| crystal | space group | method | remark | result |
|---|---|---|---|---|
| SrTe2O5 | P21/c | DFT-r2SCAN | - | second-order elastic constant C$_{44}$ 13.9 GPa; second-order elastic constant C$_{55}$ 19.4 GPa; second-order elastic constant C$_{66}$ 4.5 GPa; second-order elastic constant C$_{15}$ -16.5 GPa; second-order elastic constant C$_{25}$ -1.6 GPa; second-order elastic constant C$_{35}$ -1.0 GPa |
| Cu3Au-type LiAu$_{3}$ | - | DFT-r2SCAN | - | second-order elastic constant C$_{11}$ 134 GPa; second-order elastic constant C$_{12}$ 104 GPa; second-order elastic constant C$_{44}$ 31.6 GPa |
| Pt6In2BP | I4mm | DFT-r2SCAN | - | second-order elastic constant C$_{11}$ 293 GPa; second-order elastic constant C$_{12}$ 68.6 GPa; second-order elastic constant C$_{13}$ 88.6 GPa; second-order elastic constant C$_{33}$ 156 GPa; second-order elastic constant C$_{44}$ 28.4 GPa; second-order elastic constant C$_{66}$ 22.6 GPa |
| Sc$_{4}$SnGeC$_{2}$ | P$\bar{6}$m2, no. 187 | DFT-r2SCAN | - | second-order elastic constant C$_{11}$ 209 GPa; second-order elastic constant C$_{12}$ 63.9 GPa; second-order elastic constant C$_{13}$ 43.2 GPa; second-order elastic constant C$_{33}$ 224 GPa; second-order elastic constant C$_{44}$ 67.4 GPa |
| Ca2TiSiO6 | Fm-3m | DFT-r2SCAN | - | second-order elastic constant C$_{11}$ 382 GPa; second-order elastic constant C$_{12}$ 136 GPa; second-order elastic constant C$_{44}$ 150 GPa |
| TcO$_{3}$F | P2$_{1}$/c, no. 14 | r²SCAN+rVV10 | - | second-order elastic constant C$_{46}$ 1.1 GPa |
| WO$_{2}$Cl$_{2}$ | Pmc2$_{1}$, no. 26 | r²SCAN+rVV10 | elastically unstable | second-order elastic constant C$_{44}$ 26.4 GPa; second-order elastic constant C$_{55}$ -2.1 GPa; second-order elastic constant C$_{66}$ -2.1 GPa |
| Ca$_{2}$InRh$_{3}$O$_{8}$ | R3m, no. 160 | DFT-r2SCAN | - | second-order elastic constant C$_{11}$ 240 GPa; second-order elastic constant C$_{12}$ 145 GPa; second-order elastic constant C$_{13}$ 113 GPa; second-order elastic constant C$_{33}$ 199 GPa; second-order elastic constant C$_{44}$ 21.0 GPa; second-order elastic constant C$_{14}$ 15.7 GPa |
| TiTa2NbC4 | P2/m | DFT-r2SCAN | - | second-order elastic constant C$_{11}$ 599 GPa; second-order elastic constant C$_{12}$ 153 GPa; second-order elastic constant C$_{13}$ 181 GPa; second-order elastic constant C$_{22}$ 605 GPa; second-order elastic constant C$_{23}$ 180 GPa; second-order elastic constant C$_{33}$ 575 GPa |
| Ni$_{7}$PdSi$_{8}$ | P$\bar{1}$, no. 2 | DFT-r2SCAN | - | second-order elastic constant C$_{24}$ -0.5 GPa; second-order elastic constant C$_{25}$ 0.2 GPa; second-order elastic constant C$_{26}$ 4.6 GPa; second-order elastic constant C$_{34}$ -0.4 GPa; second-order elastic constant C$_{35}$ -0.1 GPa; second-order elastic constant C$_{36}$ 9.9 GPa |
| Y3Sc4Rh4 | Immm | DFT-r2SCAN | - | second-order elastic constant C$_{44}$ 18.3 GPa; second-order elastic constant C$_{55}$ 28.0 GPa; second-order elastic constant C$_{66}$ 39.5 GPa |
| ScInTeO$_{6}$ | P312, no. 149 | DFT-r2SCAN | - | second-order elastic constant C$_{11}$ 310 GPa; second-order elastic constant C$_{12}$ 149 GPa; second-order elastic constant C$_{13}$ 105 GPa; second-order elastic constant C$_{33}$ 199 GPa; second-order elastic constant C$_{44}$ 87.4 GPa; second-order elastic constant C$_{15}$ -0.1 GPa |
| Ca$_{2}$Pt$_{2}$P | C2/c, no. 15 | DFT-r2SCAN | - | second-order elastic constant C$_{46}$ 9.3 GPa |
| La$_{2}$B$_{3}$Br | P$\bar{6}$m2, no. 187 | DFT-r2SCAN | - | second-order elastic constant C$_{11}$ 171 GPa; second-order elastic constant C$_{12}$ 36.5 GPa; second-order elastic constant C$_{13}$ 37.2 GPa; second-order elastic constant C$_{33}$ 112 GPa; second-order elastic constant C$_{44}$ 37.4 GPa |
| Ca$_{2}$NiN$_{2}$ | C2/m, no. 12 | DFT-r2SCAN | - | second-order elastic constant C$_{44}$ 16.9 GPa; second-order elastic constant C$_{55}$ 34.3 GPa; second-order elastic constant C$_{66}$ 39.3 GPa; second-order elastic constant C$_{15}$ 8.9 GPa; second-order elastic constant C$_{25}$ -9.6 GPa; second-order elastic constant C$_{35}$ 27.8 GPa |
| HfRhSn | P-62c | DFT-r2SCAN | - | second-order elastic constant C$_{11}$ 264 GPa; second-order elastic constant C$_{12}$ 129 GPa; second-order elastic constant C$_{13}$ 119 GPa; second-order elastic constant C$_{33}$ 206 GPa; second-order elastic constant C$_{44}$ 88.2 GPa |
| Mn$_{4}$Zn$_{2}$CN | P$\bar{3}$m1, no. 164 | DFT-r2SCAN | - | second-order elastic constant C$_{11}$ 242 GPa; second-order elastic constant C$_{12}$ 48.5 GPa; second-order elastic constant C$_{13}$ 54.3 GPa; second-order elastic constant C$_{33}$ 233 GPa; second-order elastic constant C$_{44}$ 84.3 GPa; second-order elastic constant C$_{14}$ -3.0 GPa |
| ZnPdF$_{6}$ | R$\bar{3}$, no. 148 | DFT-r2SCAN | - | second-order elastic constant C$_{15}$ -2.8 GPa |
| Mn$_{2}$CrSe$_{6}$ | C2/m, no. 12 | r²SCAN+rVV10 | - | second-order elastic constant C$_{46}$ 12.1 GPa |
| ZnAsF$_{5}$ | C2/c, no. 15 | DFT-r2SCAN | - | second-order elastic constant C$_{11}$ 47.5 GPa; second-order elastic constant C$_{12}$ 15.4 GPa; second-order elastic constant C$_{13}$ 18.9 GPa; second-order elastic constant C$_{22}$ 41.5 GPa; second-order elastic constant C$_{23}$ 14.2 GPa; second-order elastic constant C$_{33}$ 79.3 GPa |
| NaV2O4 | C2/c | r²SCAN+U | - | second-order elastic constant C$_{11}$ 105 GPa; second-order elastic constant C$_{12}$ 26.6 GPa; second-order elastic constant C$_{13}$ 42.3 GPa; second-order elastic constant C$_{22}$ 251 GPa; second-order elastic constant C$_{23}$ 83.8 GPa; second-order elastic constant C$_{33}$ 260 GPa |
| LiErSe$_{2}$ | R$\bar{3}$m, no. 166 | DFT-r2SCAN | - | second-order elastic constant C$_{11}$ 106 GPa; second-order elastic constant C$_{12}$ 27.6 GPa; second-order elastic constant C$_{13}$ 20.4 GPa; second-order elastic constant C$_{33}$ 71.9 GPa; second-order elastic constant C$_{44}$ 20.0 GPa; second-order elastic constant C$_{14}$ -3.0 GPa |
| InTiMoO6 | P42nm | r²SCAN+U | - | second-order elastic constant C$_{11}$ 282 GPa; second-order elastic constant C$_{12}$ 189 GPa; second-order elastic constant C$_{13}$ 164 GPa; second-order elastic constant C$_{33}$ 388 GPa; second-order elastic constant C$_{44}$ 90.6 GPa; second-order elastic constant C$_{66}$ 193 GPa |
| NiRhSn$_{4}$ | P4/mmm, no. 123 | DFT-r2SCAN | - | second-order elastic constant C$_{11}$ 151 GPa; second-order elastic constant C$_{12}$ 84.4 GPa; second-order elastic constant C$_{13}$ 74.4 GPa; second-order elastic constant C$_{33}$ 162 GPa; second-order elastic constant C$_{44}$ 39.5 GPa; second-order elastic constant C$_{66}$ 42.3 GPa |